Compound & Space group & Method & Result \\
\hline
Fe$_2$Ba$_2$As$_4$O$_{11}$ & I4/mcm, tetragonal & r2SCAN+U & principal EFG component V$_{zz}$ at the Ba site -4.16 ×10²¹ V/m²; η$_Q$(Ba) 0.91; magnitude of the Ba quadrupole coupling constant 23.7 MHz; highest pure quadrupole resonance frequency of barium 13.4 MHz; principal EFG component V$_{zz}$ at the Fe site -1.54 ×10²¹ V/m²; η$_Q$(Fe) 0.00 \\
SnZnSbP & Cc, monoclinic & r2SCAN+rVV10 & principal EFG component V$_{zz}$ at the Sb site -27.6 ×10²¹ V/m²; η$_Q$(Sb) 0.54; magnitude of the Sb quadrupole coupling constant 363 MHz; highest pure quadrupole resonance frequency of antimony 104 MHz; principal EFG component V$_{zz}$ at the P site -6.13 ×10²¹ V/m²; η$_Q$(P) 0.78 \\
AlPNCl$_5$ & P-1, triclinic & r2SCAN+rVV10 & principal EFG component V$_{zz}$ at the N site 4.17 ×10²¹ V/m²; η$_Q$(N) 0.61; magnitude of the N quadrupole coupling constant 2.06 MHz; highest pure quadrupole resonance frequency of nitrogen 1.86 MHz \\
3R-calcium disilicide & R-3m, rhombohedral & r2SCAN & principal EFG component V$_{zz}$ at the Ca site -1.55 ×10²¹ V/m²; η$_Q$(Ca) 0.00; magnitude of the Ca quadrupole coupling constant 1.53 MHz; highest pure quadrupole resonance frequency of calcium 0.328 MHz; principal EFG component V$_{zz}$ at the Si site -2.87 ×10²¹ V/m²; η$_Q$(Si) 0.00 \\